Calculated properties

Crystal & Symmetry & Method & Remark & Result \\
\hline
YNbO4 & P21/c & MACE-MPA-0 (machine-learned potential) & - & arithmetic mean of the Voigt and Reuss shear moduli 77.11 GPa; Hill-averaged Young's modulus 200.8 GPa; VRH Poisson's ratio 0.302; aggregate compressional wave velocity V$_{P}$ 7.378 km/s; polycrystalline shear wave velocity 3.930 km/s; elastic-constant Debye temperature T$_{D}$ 547.3 K \\
TiIr$_{2}$Al & P4/mmm & MACE-MPA-0 (machine-learned potential) & - & arithmetic mean of the Voigt and Reuss shear moduli 94.80 GPa; Hill-averaged Young's modulus 253.7 GPa; elastic modulus C$_{11}$ 381.0 GPa; elastic modulus C$_{12}$ 198.6 GPa; elastic modulus C$_{13}$ 218.0 GPa; elastic modulus C$_{33}$ 322.3 GPa \\
Fe$_{2}$GeO & Cmmm & MACE-MPA-0 (machine-learned potential) & doubtful: it relaxed to a cell whose proportions differ from the given one's by over 8% & arithmetic mean of the Voigt and Reuss shear moduli 41.71 GPa; Hill-averaged Young's modulus 112.5 GPa; VRH Poisson's ratio 0.349; aggregate compressional wave velocity V$_{P}$ 5.848 km/s; polycrystalline shear wave velocity 2.817 km/s; elastic-constant Debye temperature T$_{D}$ 375.6 K \\
MgSnZn$_{2}$O$_{4}$ & Pm & MACE-MPA-0 (machine-learned potential) & - & arithmetic mean of the Voigt and Reuss shear moduli 19.22 GPa; Hill-averaged Young's modulus 53.13 GPa; VRH Poisson's ratio 0.382; aggregate compressional wave velocity V$_{P}$ 4.506 km/s; polycrystalline shear wave velocity 1.966 km/s; elastic-constant Debye temperature T$_{D}$ 273.6 K \\